First-principles data

[GGA-PBE] tetragonal Ag2SrSi2 in I4/mmm, #139, at 1 GPa: density of states within about 0.2 eV of the Fermi level = 0.294 states/eV per atom
[PBE+D3(BJ)] AgIn2Sn2 in I4mm, -2.25% biaxial strain in the (001) plane: density of states within about 0.2 eV of the Fermi level = 0.459 states/eV per atom, energy relative to the unstrained cell = 2.908 meV/atom, mean in-plane stress, positive in tension = -0.436 GPa
[r²SCAN] trigonal Co2RuSi6 in P-3m1, #164, +2% biaxial strain in the (11-20) plane, other dimensions held: density of states within about 0.2 eV of the Fermi level = 0.336 states/eV per atom, mean in-plane stress, positive in tension = 7.906 GPa
[DFT-LDA] Hf2P in P-62m, +3% biaxial strain in the (0001) plane, other dimensions held: density of states within about 0.2 eV of the Fermi level = 0.868 states/eV per atom
[GGA-PBEsol] monoclinic Ge3Si2C3 in Pm, #6: density of states within about 0.2 eV of the Fermi level = 0.073 states/eV per atom
[GGA-PBEsol] Zr4Al2SbP in Pm, +1.5% biaxial strain in the (001) plane: density of states within about 0.2 eV of the Fermi level = 0.327 states/eV per atom, energy relative to the unstrained cell = 4.861 meV/atom, mean in-plane stress, positive in tension = 2.784 GPa
[GGA-PBE] tetragonal ZrCo2SrO6 in P4/mmm, #123, at 12 GPa (remark: doubtful): density of states within about 0.2 eV of the Fermi level = 0.308 states/eV per atom
[GGA-PBEsol] tetragonal Al3RhNi2 in P4/mmm, #123, on the lattice of Ir2RhAl3: density of states within about 0.2 eV of the Fermi level = 0.438 states/eV per atom
[GGA-PBEsol] hexagonal molybdenum mononitride (MoN) in P63/mmc, #194: density of states within about 0.2 eV of the Fermi level = 0.380 states/eV per atom, energy relative to the P63mc structure = 10.44 meV/atom
[WC] δ-tungsten mononitride, +2% biaxial strain in the (0001) plane, other dimensions held: density of states within about 0.2 eV of the Fermi level = 0.499 states/eV per atom, mean Fermi velocity = 7.158 10⁵ m/s, energy relative to the unstrained cell = 21.00 meV/atom, mean in-plane stress, positive in tension = 15.37 GPa
[GGA-PBEsol] CoNiO2 in R-3m: density of states within about 0.2 eV of the Fermi level = 0.676 states/eV per atom, mean Fermi velocity = 1.315 10⁵ m/s, spin polarisation near the Fermi level = -98.79 %, largest spin moment on one atom = 2.372 μB
[BLYP] monoclinic CSi3 in C2/m, #12: density of states within about 0.2 eV of the Fermi level = 0.072 states/eV per atom